DFT results

compound & system & theory & remark & result \\
\hline
the reaction CHCHO* → C2H2* + O* on Ir(111) & - & harmonic transition-state theory on r2SCAN+rVV10//rev-vdW-DF2 & the same calculation in rev-vdW-DF2 missed its lab check on barriers & base-10 logarithm of the forward reaction rate constant in s⁻¹ at 200 °C -2.1; base-10 logarithm of the forward reaction rate constant in s⁻¹ at 300 °C 0.5; base-10 logarithm of the forward reaction rate constant in s⁻¹ at 400 °C 2.4; 300 °C reverse rate constant per site at unit coverages, log10(k/s⁻¹) -1.0 \\
loss of one F atom from adsorbed MoF3 to the surface, forming MoF2* and F*, on Si-terminated Mo3Si(110) & - & harmonic transition-state theory on rev-vdW-DF2 & this method missed its lab check on barriers; further bonds break past the saddle & base-10 logarithm of the forward reaction rate constant in s⁻¹ at 200 °C 12.7; base-10 logarithm of the forward reaction rate constant in s⁻¹ at 300 °C 12.9; base-10 logarithm of the forward reaction rate constant in s⁻¹ at 400 °C 13.0; 300 °C reverse rate constant per site at unit coverages, log10(k/s⁻¹) 11.0 \\
the reaction Mo(cyclo[CCHCHCHCH])(Cp)* → Mo(Cp)* + cyclo[CCHCHCHCH]* on Mo(110) & - & harmonic transition-state theory on r2SCAN+rVV10//rev-vdW-DF2 & the same calculation in rev-vdW-DF2 missed its lab check on barriers & base-10 logarithm of the forward reaction rate constant in s⁻¹ at 200 °C 2.1; base-10 logarithm of the forward reaction rate constant in s⁻¹ at 300 °C 4.0; base-10 logarithm of the forward reaction rate constant in s⁻¹ at 400 °C 5.2; 300 °C reverse rate constant per site at unit coverages, log10(k/s⁻¹) 5.4 \\
reaction Al(Me-amd)Cl* → AlCl* + Me-amd* on Al-terminated RuAl(100) & Me-amd: N,N'-dimethylacetamidinate & harmonic transition-state theory on optB88-vdW//rev-vdW-DF2 & the same calculation in rev-vdW-DF2 missed its lab check on barriers & base-10 logarithm of the forward reaction rate constant in s⁻¹ at 200 °C 8.0; base-10 logarithm of the forward reaction rate constant in s⁻¹ at 300 °C 9.1; base-10 logarithm of the forward reaction rate constant in s⁻¹ at 400 °C 9.9; 300 °C reverse rate constant per site at unit coverages, log10(k/s⁻¹) 9.7 \\
the reaction SiHI3* → SiHI2* + I* on Ni/Si-terminated NiSi(111) & - & harmonic transition-state theory on r2SCAN+rVV10//rev-vdW-DF2 & the same calculation in rev-vdW-DF2 missed its lab check on barriers; the saddle is mainly another motion than the bond's breaking; further bonds break past the saddle & base-10 logarithm of the forward reaction rate constant in s⁻¹ at 200 °C 11.7; base-10 logarithm of the forward reaction rate constant in s⁻¹ at 300 °C 11.8; base-10 logarithm of the forward reaction rate constant in s⁻¹ at 400 °C 12.0; 300 °C reverse rate constant per site at unit coverages, log10(k/s⁻¹) -3.9; reactive sticking coefficient at 300 °C (log10) 0.0 \\
reaction star-C4* → CCC* + C* on Al/Ir-terminated IrAl(110) & star-C4: three bare carbon atoms around a fourth & harmonic transition-state theory on r2SCAN+rVV10//rev-vdW-DF2 & the same calculation in rev-vdW-DF2 missed its lab check on barriers & base-10 logarithm of the forward reaction rate constant in s⁻¹ at 200 °C 5.4; base-10 logarithm of the forward reaction rate constant in s⁻¹ at 300 °C 6.8; base-10 logarithm of the forward reaction rate constant in s⁻¹ at 400 °C 7.8; 300 °C reverse rate constant per site at unit coverages, log10(k/s⁻¹) -1.3 \\
Al–ligand bond breaking on Al-terminated Al3Ti(110) (Al(N(CH3)2)(CH3)* → Al(N(CH3)2)* + CH3*) & - & harmonic transition-state theory on RPBE//rev-vdW-DF2 & - & base-10 logarithm of the forward reaction rate constant in s⁻¹ at 200 °C 0.0; base-10 logarithm of the forward reaction rate constant in s⁻¹ at 300 °C 2.2; base-10 logarithm of the forward reaction rate constant in s⁻¹ at 400 °C 3.8; 300 °C reverse rate constant per site at unit coverages, log10(k/s⁻¹) 9.7 \\
the reaction Rh(CO)* → Rh* + CO* on Al/Rh-terminated RhAl(110) & - & harmonic transition-state theory on rev-vdW-DF2 & this method missed its lab check on barriers & base-10 logarithm of the forward reaction rate constant in s⁻¹ at 200 °C 8.1; base-10 logarithm of the forward reaction rate constant in s⁻¹ at 300 °C 8.8; base-10 logarithm of the forward reaction rate constant in s⁻¹ at 400 °C 9.4; 300 °C reverse rate constant per site at unit coverages, log10(k/s⁻¹) 10.4 \\
loss of one I atom from adsorbed CH3I to the Rh(111) surface, leaving CH3* and I* & - & harmonic transition-state theory on RPBE//rev-vdW-DF2 & - & base-10 logarithm of the forward reaction rate constant in s⁻¹ at 200 °C 6.9; base-10 logarithm of the forward reaction rate constant in s⁻¹ at 300 °C 7.9; base-10 logarithm of the forward reaction rate constant in s⁻¹ at 400 °C 8.5; 300 °C reverse rate constant per site at unit coverages, log10(k/s⁻¹) -1.0; reactive sticking coefficient at 300 °C (log10) -4.8 \\
reaction AlH3(N(CH3)3)* → AlH3* + N(CH3)3* on Al/Ni-terminated NiAl(110) precovered with 6.4 Cl per nm² & surface cell area 0.94 nm² & harmonic transition-state theory on rev-vdW-DF2 & this method missed its lab check on clean surfaces' barriers; the layer rearranges into a higher form than its reference, and a lower one may exist; the search may have missed a lower arrangement of the layer; only an estimate, as no saddle converged; may be too fast, as any rise to the separated fragments isn't counted & base-10 logarithm of the forward reaction rate constant in s⁻¹ at 200 °C -0.3; base-10 logarithm of the forward reaction rate constant in s⁻¹ at 300 °C 2.4; base-10 logarithm of the forward reaction rate constant in s⁻¹ at 400 °C 4.3 \\
loss of one O atom from adsorbed HCOO to the Ru(0001) surface, leaving HCO* and O* & - & harmonic transition-state theory on RPBE//rev-vdW-DF2 & - & base-10 logarithm of the forward reaction rate constant in s⁻¹ at 200 °C 1.0; base-10 logarithm of the forward reaction rate constant in s⁻¹ at 300 °C 3.0; base-10 logarithm of the forward reaction rate constant in s⁻¹ at 400 °C 4.4; 300 °C reverse rate constant per site at unit coverages, log10(k/s⁻¹) 3.9 \\
cyclo[CH2CH2CH2CH2CHCH]* → cyclo[CH2CH2CH2CHCHCH]* + H* on Si-terminated tetragonal MoSi2(112) & - & harmonic transition-state theory on optB88-vdW//rev-vdW-DF2 & the same calculation in rev-vdW-DF2 missed its lab check on barriers & base-10 logarithm of the forward reaction rate constant in s⁻¹ at 200 °C 6.6; base-10 logarithm of the forward reaction rate constant in s⁻¹ at 300 °C 7.9; base-10 logarithm of the forward reaction rate constant in s⁻¹ at 400 °C 8.8; 300 °C reverse rate constant per site at unit coverages, log10(k/s⁻¹) 5.7; reactive sticking coefficient at 300 °C (log10) -0.1 \\